Calculated properties

Formula	Space group	System	Functional	Remark	Result
Ti2FeIr2PdAl2	P-4m2	neutral iron-on-aluminum antisite, 32-atom cell	GGA-PBEsol	-	DOS within ~0.4 eV of EF 0.548 states/eV per atom; electron spin polarization in an energy window around EF 1.33 %; M_tot per cell 4.925 μ_B; max. atomic spin moment ms 2.753 μ_B
NbCu2	P6/mmm	molybdenum at the niobium position, 1 in 12	r²SCAN+rVV10	-	DOS within ~0.4 eV of EF 0.355 states/eV per atom
HfRuGe	Cc	arsenic at the germanium position (next to 3 Hf and 6 Ru), 1 in 12	GGA-PBEsol	-	DOS within ~0.4 eV of EF 0.363 states/eV per atom
HfCo2B2	I4/mmm	-	r²SCAN+SOC	-	DOS within ~0.4 eV of EF 0.393 states/eV per atom
Mo2Ir5Pt	Amm2	neutral platinum-on-iridium antisite (site 3 of 3), 32-atom cell	optB88-vdW	-	DOS within ~0.4 eV of EF 0.801 states/eV per atom
CuAl2-type Ta2Ni	I4/mcm	Al substituting for Ni, 1 in 8	SG4	-	DOS within ~0.4 eV of EF 0.929 states/eV per atom
VW8Mo4	R-3m	-	r²SCAN+SOC	-	DOS within ~0.4 eV of EF 0.430 states/eV per atom
Sr3In11	C2/m	lead at the indium position (10-fold site), 1 in 22	HSE	-	DOS within ~0.4 eV of EF 0.341 states/eV per atom
Ru3CuAl6	C2	-	r²SCAN	-	DOS within ~0.4 eV of EF 0.325 states/eV per atom
Sr3MnN3	P6_3/m	-	HSE	doubtful: the run may have ended in a false, metastable or unconverged electronic or spin state	DOS within ~0.4 eV of EF 0.240 states/eV per atom; electron spin polarization in an energy window around EF 94.12 %
Sc3C2Sb	P6_3/mmc	-	r²SCAN+D3(BJ)-ATM	-	DOS within ~0.4 eV of EF 0.529 states/eV per atom
Mo4Cr3	I4/mmm	antimony at the chromium position (8-fold site), 1 in 15	r²SCAN	-	DOS within ~0.4 eV of EF 0.701 states/eV per atom